[RPBE] diffusion of the pair of substitutional Cl and a vacancy on N sites along the (11-22) twin boundary in WC-type TaN (remark: not checked against measurements): migration activation energy E_a,m parallel to [11̄00] = 3.19 eV, migration activation energy E_a,m parallel to [112̄3̄] = 2.95 eV
[binary-encounter-Bethe (BEB) theory on Hartree-Fock orbitals with an ωB97M-V threshold] gaseous P2, name: diphosphorus (remark: this method missed its lab check): peak total electron-impact ionisation cross-section = 7.46 Å²
[transition-state theory with Eckart tunneling on ωB97M-V//ωB97X-D3(BJ)] homogeneous gas-phase protolytic reaction between Mo(CH₃O)₂F₄ and CH₃OH producing Mo(CH₃O)₃F₃ and HF (remark: this method missed its lab check on rates): log10 of the reaction efficiency k/k_coll at 100 °C in the high-pressure limit = -11.7, log10 of the reaction efficiency k/k_coll at 200 °C in the high-pressure limit = -10.4, log10 of the reaction efficiency k/k_coll at 300 °C in the high-pressure limit = -9.6, log10 of the reaction efficiency k/k_coll at 400 °C in the high-pressure limit = -9.0
[LDA on r²SCAN+rVV10 geometries] I41/amd TiO₂ (anatase) as a freestanding (101) slab 6 cation layers thick, 2×1 in-plane supercell, bare slab, 1 Be replacing Ti plus 1 O vacancy in a 39 Å² cell, dopants in the topmost cation layer (remark: the same calculation in r2SCAN+rVV10 missed its lab check): E_seg(Be) vs. slab center, negative means segregation is favored = -0.960 eV per Be
[GGA-PBEsol] 3C-CSi in F4̄3m, cubic, Cr_C center, q = +2, 2 unpaired spins, Cr relaxed into an interstitial-vacancy-like geometry (remark: from a small supercell, whose images affect the defect strongly; the force constants are rough; sensitive to a small gap between the defect's levels): radial force constant for the 7th shortest Cr–Si contact (counting Si atoms neighbouring Cr or its unrelaxed site) = -0.9 eV/Å²
[HSE06 on r²SCAN geometries] O₂Zr in P2₁/c, monoclinic, baddeleyite type, a < b < c, β = 99°, shear plane (110), shear direction [001̄], all other σ_ij = 0 (remark: the same calculation in r2SCAN missed its lab check): ideal shear strength (estimated at the r2SCAN peak strain) = 6.79 GPa
[ωB97M-V//ωB97X-D3(BJ)] gas-phase dissociation Mg(EtCp)F⁻ → MgF⁻ + EtCp (remark: not checked against measurements): reaction energy for dissociation at 0 K = 2.18 eV
[ωB97X-D3(BJ)] gas-phase CuI + (CH₃)₂NNH₂ ⟶ Cu(CH₃N(CH₃)NH) + HI: Cu–I bond distance (reacting bond, first reactant) = 2.37 Å, Cu–I Mayer bond order in the first reactant (reacting bond) = 1.04, atomic charge of Cu in the first reactant from Hirshfeld population analysis = 0.36 e, r(H-N) for the reacting bond of reactant 2 = 1.01 Å, Mayer bond order in reactant 2 of the H–N bond involved in the reaction = 0.99
[r²SCAN+rVV10] clean GaSb(110) surface, etch step CH3F(g) → CH3 (on 1 Sb) + F (on 1 Ga) (CH3F breaking its C-F bond), computational cell spanning 1.58 nm² in the surface plane (remark: not checked against measurements): reaction barrier measured from the adsorbed initial state = 0.58 eV, energy of the transition state with respect to the infinitely separated reactants = 0.18 eV, E_a,rev = 1.57 eV, overall E_a (max. rise from any state to a later state) = 0.58 eV
[GGA-PBEsol] uncovered (111) face of aluminum, band of the skeletal bend at C bonded to Mo and O (mixed with the skeletal bend at Mo bonded to three Al and five C; the 3rd highest in wavenumber of 4 such; 2 modes per cell) at the reacting site after the step Mo(CO)6 → Mo(CO)5* + CO*, cell covering 1.1 square nanometres (remark: such values missed their lab check in r2SCAN+rVV10; the product may have lower forms): intensity-weighted band center in the harmonic approximation = 371 1/cm
[r²SCAN] amorphous oxide with a metal composition of In:Ga:Zn = 1:2:1, H atom (of a hydroxyl; nearest O at 1.001 and 1.65 Å; its O has Ga at 1.89 Å (which has 5 O), Ga at 2.05 Å (5 O)) at interstitial H (charge +1; as a hydroxyl; nearest metals Ga at 2.4 Å, Ga at 2.4 Å, Zn at 2.6 Å, Zn at 2.7 Å and In at 2.8 Å) (remark: such values missed their lab check, which had only other elements; a learned potential made the glass): C_Q (e²qQ/h) of ²H = 0.187 MHz, electric-field-gradient (EFG) asymmetry η = 0.09
[r²SCAN with semicore states] amorphous In-Ga oxide (In:Ga = 1:5), Ga atom (bonded to 5 O at 1.84 to 2.08 Å), defect-free, quenched sample 7 (remark: such values missed their lab check; a learned potential made the glass; the sign means little, as η is near 1): ⁷¹Ga C_Q = -23.2 MHz
[DD-r²SCAN] Ge, Bi_Ge–As_Ge complex, net magnetization 1 μB (q = +1), 0 μB (q = 0) (remark: one charge is never the lowest (negative U); it has rearranged away from the named sites; the carrier changes its orbital on the way; one vibration describes it poorly; such barriers missed their lab check, and real ones can be far lower): classical barrier for hole capture at charge state 0 (configuration-coordinate diagram) = 0.11 eV
[r²SCAN+rVV10] Pbcn HfO₂ (010) slab in vacuum (6 cation layers), 1 adsorbed H₂O per face per 25 Å² surface unit cell, indices based on a 4.9 × 5.7 × 5.2 Å unit cell (remark: not checked against measurements; it may have no barrier to the lower form; only metastable): effective coordination number in cation layer 1 from the surface, averaged over both faces = 5.2, effective coordination number in cation layer 2 from the surface, averaged over both faces = 5.8, effective coordination number in cation layer 3 from the surface, averaged over both faces = 5.9
[r²SCAN+rVV10] β-Si₃N₄(0001) surface terminated with 6.0 NH₂ and 6.0 NH per nm², band of the antisymmetric Ru-C stretch of C bonded to O and Ru (mixed with the skeletal bend at C bonded to three C and Ru; one mode per cell) at the reacting site after the step Ru(dmbd)(CO)3 → Ru(dmbd)(CO)2* + CO (dmbd = 2,3-dimethylbutadiene), cell covering 1.5 square nanometres (remark: such values missed their lab check in r2SCAN+rVV10; the product may have lower forms; less sure, as it couples to atoms that were held): vibrational frequency in the harmonic approximation = 481 1/cm
[r²SCAN] monoclinic Ga₂O₃, V_Ga–Mg_Ga complex, on Ga bonded to 4 O at 1.84 Å on average and Ga bonded to 4 O at 1.84 Å on average, magnetization 1 μB per cell at charge +1 and 2 μB per cell at charge 0, not the lowest-energy form at charge 0 (remark: the same atoms are lower as another defect; one charge is never the lowest (negative U); the pair isn't bound at some charges; such values missed their lab check): energy of the effective phonon mode at charge +1, 1D configuration coordinate for the +1/0 transition = 80 meV, energy of the effective phonon mode at charge 0, 1D configuration coordinate for the +1/0 transition = 31 meV